rutile SnO₂, Na at the Sn position, 25% Na by PBEsol+SOC => calculated HOMO-LUMO energy gap ΔE_HL 0.000 eV
niobium nickel antimonide Nb₃Ni₅Sb₅ (P1), Mn at the Nb position (site 1 of 2), 1 in 6 by HSE06 (remark: doubtful: the moment doesn't fit the electron count, so bands are partly filled on this k-mesh) => calculated HOMO-LUMO energy gap ΔE_HL 0.000 eV, total magnetic moment per cell 3 μ_B, largest local magnetic moment (spin contribution) 4.169 μ_B
barium rhodium bismuth oxide Ba₃Rh₂BiO₉ (P3̄m1) by r²SCAN+rVV10 => calculated HOMO-LUMO energy gap ΔE_HL 0.000 eV
ordered NbAs₀.₂₅P₀.₇₅ (Pc) by r²SCAN+D3(BJ)-ATM (remark: doubtful) => calculated HOMO-LUMO energy gap ΔE_HL 0.139 eV